First-principles data

compound	system	theory	remark	¹⁷O quadrupolar coupling constant C_Q [MHz]	asymmetry parameter η of the electric field gradient tensor
amorphous InGaZnO4	O atom (bonded to 1 In and 2 Zn; to 1 In and 3 Zn without the defect; 3.70 Å from the defect) at an O vacancy (charge 0; the missing O was bonded to 1 Ga and 2 Zn; nearest metals Zn at 1.6 Å, Ga at 1.7 Å, Zn at 1.8 Å, Zn at 2.7 Å and Zn at 3.3 Å)	DFT-r2SCAN	such values missed their lab check; a learned potential made the glass	4.74	0.65